With r2SCAN+rVV10, we obtain for Au/β-Si3N4(0001) (single adatom, clean surface) (remark: this method missed its lab check on metal adatoms; the surface is metastable, as it has a lower form) an adsorption energy referenced to the isolated gas-phase atom (negative if bound) of -2.783 eV.
With RPBE, we obtain for the bcc Mo(110)/O/bcc Mo(110) junction with 28.5 O atoms per nm² (layers listed bottom to top, close-packed directions aligned) (remark: the same calculation in r2SCAN missed its lab check; an idealized interface; the parted faces rebuild; a lower structure may exist) a work of separation at the weakest cut of 0.32 J m-2.